Simulation summary

According to DFT-r2SCAN, Sn3Sr5 (I4/mcm, No. 140) has a mean absorption of a small sphere in water from 400 to 700 nm of 17.0 μm² per μm³. At the DFT-r2SCAN level, Bi4Ir6O19 (I23) shows a mean absorption of a small sphere in water from 400 to 700 nm of 8.3 μm² per μm³. According to DFT-r2SCAN, Be2Mn (P6_3/mmc, No. 194) has a mean absorption of a small sphere in water from 400 to 700 nm of 14.5 μm² per μm³. According to DFT-r2SCAN, SnGaZnSb3 (Imm2, No. 44) has a mean absorption of a small sphere in water from 400 to 700 nm of 7.5 μm² per μm³. According to DFT-PBEsol, Cr2Ta2C3 (C2/m, No. 12) (wavelength: 633, thickness: 10) has a mean absorption of a small sphere in water from 400 to 700 nm of 13.0 μm² per μm³, a mean absorption of a small sphere in water from 700 to 1350 nm of 3.9 μm² per μm³ and a mean ε2 of the transitions between bands from 800 to 2500 nm of 48.2. At the DFT-PBEsol level, Ca7Sb3N2 (I4/mmm, No. 139) (wavelength: 633, thickness: 10) shows a mean absorption of a small sphere in water from 400 to 700 nm of 5.2 μm² per μm³, a mean absorption of a small sphere in water from 700 to 1350 nm of 7.9 μm² per μm³ and a mean ε2 of the transitions between bands from 800 to 2500 nm of 7.0. According to DFT-r2SCAN, V5Ge (P42/mmc) (wavelength: 633, thickness: 10) has a mean absorption of a small sphere in water from 400 to 700 nm of 10.8 μm² per μm³, a mean absorption of a small sphere in water from 700 to 1350 nm of 3.4 μm² per μm³ and a mean ε2 of the transitions between bands from 800 to 2500 nm of 65.1. At the DFT-r2SCAN level, Cr2ZnTe4 (Fd-3m, No. 227) shows a mean absorption of a small sphere in water from 400 to 700 nm of 10.7 μm² per μm³. According to DFT-PBEsol, Zr3ScN (Pm-3m, No. 221) (wavelength: 633, thickness: 10) has a mean absorption of a small sphere in water from 400 to 700 nm of 13.4 μm² per μm³, a mean absorption of a small sphere in water from 700 to 1350 nm of 6.1 μm² per μm³ and a mean ε2 of the transitions between bands from 800 to 2500 nm of 33.8. At the DFT-r2SCAN level, Ir2Mn (I4/mmm, No. 139) shows a mean absorption of a small sphere in water from 400 to 700 nm of 7.7 μm² per μm³. According to DFT-r2SCAN, FeMn4Ge (C2/m, No. 12) (wavelength: 633, thickness: 10) has a mean absorption of a small sphere in water from 400 to 700 nm of 14.4 μm² per μm³, a mean absorption of a small sphere in water from 700 to 1350 nm of 4.6 μm² per μm³ and a mean ε2 of the transitions between bands from 800 to 2500 nm of 40.6. According to r²SCAN+rVV10, Ga4Tb3Pr2 (Pnma, No. 62) (wavelength: 633, thickness: 10) has a mean absorption of a small sphere in water from 400 to 700 nm of 21.7 μm² per μm³, a mean absorption of a small sphere in water from 700 to 1350 nm of 5.5 μm² per μm³ and a mean ε2 of the transitions between bands from 800 to 2500 nm of 37.6. According to DFT-r2SCAN, TiCo2Ge (F-43m, No. 216) has a mean absorption of a small sphere in water from 400 to 700 nm of 13.0 μm² per μm³. At the DFT-PBEsol level, Ti4MgO8 (F-43m, No. 216) (wavelength: 633, thickness: 10) shows a mean absorption of a small sphere in water from 400 to 700 nm of 1.3 μm² per μm³, a mean absorption of a small sphere in water from 700 to 1350 nm of 19.5 μm² per μm³ and a mean ε2 of the transitions between bands from 800 to 2500 nm of 4.65. At the DFT-r2SCAN level, FeCoSi2 (P21) shows a mean absorption of a small sphere in water from 400 to 700 nm of 9.7 μm² per μm³. At the DFT-PBEsol level, epsilon-Fe2N-type W2C (wavelength: 633, thickness: 10) shows a mean absorption of a small sphere in water from 400 to 700 nm of 11.8 μm² per μm³, a mean absorption of a small sphere in water from 700 to 1350 nm of 5.0 μm² per μm³ and a mean ε2 of the transitions between bands from 800 to 2500 nm of 48.6.